DFT results

LDA on r2SCAN+rVV10 geometries gives a proton bound to O at the 180° domain wall on (100) in tetragonal PbTiO3 (with a and b clamped to SrTiO3, charge +1, defect at (0.5, 0, 0.5) of the non-polar parent's cell, one defect per 65 Å² of wall, wall moving held flat) (remark: not checked against measurements; uncorrected for its images' field, which can attract the wall; may not be converged with the cell's length) a barrier for the wall to step through the defect (easier direction) of 0.441 eV, a barrier for the wall to step through the defect (harder direction) of 0.443 eV, a highest overall climb for the wall to pass the defect (easier direction) of 0.615 eV and a highest overall climb for the wall to pass the defect (harder direction) of 0.618 eV. HSE06 on r2SCAN+rVV10 geometries gives a vacancy of Ba paired with a vacancy of O at the 180° domain wall on (100) in tetragonal BaTiO3 (with a and b clamped to SrTiO3, charge 0, defect at (0, 0, 0) and (-0.5, -0.5, 0) of the non-polar parent's cell, one defect per 65 Å² of wall, wall moving held flat) (remark: not checked against measurements; the defect partly reverses its neighbours; may not be converged with the cell's length) a barrier for the wall to step through the defect (easier direction) of 0.223 eV, a barrier for the wall to step through the defect (harder direction) of 0.237 eV, a highest overall climb for the wall to pass the defect (easier direction) of 0.472 eV and a highest overall climb for the wall to pass the defect (harder direction) of 0.506 eV. PBEsol on r2SCAN+rVV10 geometries gives Er_Al at the 180° domain wall parallel to (10-10) in hexagonal wurtzite AlN (the zigzag inversion boundary IDB*, charge 0, one defect per 93 Å² of wall, wall moving held flat) (remark: not checked against measurements) a barrier for the wall to step through the defect (easier direction) of 2.970 eV, a barrier for the wall to step through the defect (harder direction) of 3.088 eV, a highest overall climb for the wall to pass the defect (easier direction) of 3.039 eV, a highest overall climb for the wall to pass the defect (harder direction) of 3.088 eV and a barrier for the same area of wall without the defect of 2.868 eV. LDA on r2SCAN+rVV10 geometries gives Nb in place of Li at the 180° domain wall on (11-20) in R3c LiNbO3 (the Y wall, charge +4, defect at (0.25, 0.25, 0.25) of the non-polar parent's rhombohedral cell, one defect per 82 Å² of wall) (remark: not checked against measurements; uncorrected for its images' field, which can attract the wall) a barrier for the wall to step through the defect (easier direction) of 1.064 eV, a barrier for the wall to step through the defect (harder direction) of 1.080 eV, a highest overall climb for the wall to pass the defect (easier direction) of 1.104 eV and a highest overall climb for the wall to pass the defect (harder direction) of 1.171 eV. r2SCAN on r2SCAN+rVV10 geometries gives Y substituting for Hf paired with an O vacancy at the 180° domain wall on (010) in polar orthorhombic (Pca2₁) HfO2 (with the tetragonal pattern reversed and the polar layers in register, which is locally Pbca, charge +1, defect at (0, 0, 0) and (0.25, -0.25, 0.25) of the non-polar parent's cell, 3-fold O site, one defect per 53 Å² of wall, wall moving with oxygen staying in its cation tetrahedron) (remark: not checked against measurements; a lower path may be missing; uncorrected for its images' field, which can attract the wall) a barrier for the wall to step through the defect (easier direction) of 0.516 eV, a barrier for the wall to step through the defect (harder direction) of 0.547 eV, a highest overall climb for the wall to pass the defect (easier direction) of 2.106 eV and a highest overall climb for the wall to pass the defect (harder direction) of 2.332 eV. r2SCAN+rVV10 predicts that O-site F at the (11-20) 180° domain boundary in R3c LiNbO3 (the Y wall, charge +1, defect at (0.875, 0.25, 0.625) of the non-polar parent's rhombohedral cell, one defect per 82 Å² of wall) (remark: not checked against measurements; uncorrected for its images' field, which can attract the wall) has a barrier for the wall to step through the defect (easier direction) of 0.080 eV, a barrier for the wall to step through the defect (harder direction) of 0.101 eV, a highest overall climb for the wall to pass the defect (easier direction) of 0.274 eV and a highest overall climb for the wall to pass the defect (harder direction) of 0.313 eV. r2SCAN+rVV10 predicts that a N-site vacancy defect within a 180° ferroelectric domain wall lying in the (21-30) plane of wurtzite AlN (an IDB* with a kink every 2½ cells, whose step moves those kinks, at +4% biaxial strain across the polar axis, charge +1, one defect per 83 Å² of wall) (remark: not checked against measurements; uncorrected for its images' field, which can attract the wall) has a barrier for the wall to step through the defect (easier direction) of 0.404 eV, a barrier for the wall to step through the defect (harder direction) of 0.406 eV, a highest overall climb for the wall to pass the defect (easier direction) of 0.825 eV and a highest overall climb for the wall to pass the defect (harder direction) of 0.845 eV. r2SCAN+rVV10 predicts that an O vacancy at the 180° domain wall on (010) in polar orthorhombic (Pca2₁) Hf0.5Zr0.5O2 (with the tetragonal pattern reversed and the polar layers in register, which is locally Pbca, cations ordered in planes that alternate along c, charge 0, defect at (0.25, 0.25, 0.25) of the non-polar parent's cell, 4-fold O site, one defect per 53 Å² of wall, wall moving with oxygen crossing the cation plane) (remark: not checked against measurements) has a barrier for the wall to step through the defect (easier direction) of 0.788 eV, a barrier for the wall to step through the defect (harder direction) of 0.790 eV, a highest overall climb for the wall to pass the defect (easier direction) of 0.788 eV, a highest overall climb for the wall to pass the defect (harder direction) of 0.790 eV and a barrier for the same area of wall without the defect of 0.743 eV. HSE06 on r2SCAN+rVV10 geometries predicts that Ti_Hf at the 180° domain wall on (010) in polar orthorhombic HfO2 (space group Pca2_1) (with the tetragonal pattern kept and the polar layers in register, charge 0, defect at (0, 0, 0) of the non-polar parent's cell, one defect per 53 Å² of wall, wall moving with oxygen staying in its cation tetrahedron) (remark: not checked against measurements) has a barrier for the wall to step through the defect (easier direction) of 0.189 eV, a barrier for the wall to step through the defect (harder direction) of 0.411 eV, a highest overall climb for the wall to pass the defect (easier direction) of 0.626 eV, a highest overall climb for the wall to pass the defect (harder direction) of 0.627 eV and a barrier for the same area of wall without the defect of 0.254 eV. LDA on r2SCAN+rVV10 geometries gives Si_Hf at the 180° domain wall on (010) in polar orthorhombic HfO2 (space group Pca2_1) (with the tetragonal pattern reversed and the polar layers in register, which is locally Pbca, charge 0, defect at (0, 0, 0) of the non-polar parent's cell, one defect per 53 Å² of wall, wall moving with oxygen crossing the cation plane) (remark: not checked against measurements) a barrier for the wall to step through the defect (easier direction) of 0.428 eV, a barrier for the wall to step through the defect (harder direction) of 0.789 eV, a highest overall climb for the wall to pass the defect (easier direction) of 1.164 eV, a highest overall climb for the wall to pass the defect (harder direction) of 1.175 eV and a barrier for the same area of wall without the defect of 0.840 eV. HSE06 on r2SCAN+rVV10 geometries predicts that Ta_Al at the 180° domain wall parallel to (11-20) in hexagonal wurtzite AlN (the armchair inversion boundary, charge +2, one defect per 107 Å² of wall, wall moving held flat) (remark: not checked against measurements; uncorrected for its images' field, which can attract the wall) has a barrier for the wall to step through the defect (easier direction) of 1.616 eV, a barrier for the wall to step through the defect (harder direction) of 1.616 eV, a highest overall climb for the wall to pass the defect (easier direction) of 2.053 eV and a highest overall climb for the wall to pass the defect (harder direction) of 2.053 eV. LDA on r2SCAN+rVV10 geometries predicts that H_O at the 180° domain wall parallel to (21-30) in hexagonal wurtzite ZnO (an IDB* with a kink every 2½ cells, whose step moves those kinks, charge +1, one defect per 89 Å² of wall) (remark: not checked against measurements; uncorrected for its images' field, which can attract the wall) has a barrier for the wall to step through the defect (easier direction) of 0.264 eV, a barrier for the wall to step through the defect (harder direction) of 0.265 eV, a highest overall climb for the wall to pass the defect (easier direction) of 0.783 eV and a highest overall climb for the wall to pass the defect (harder direction) of 0.791 eV.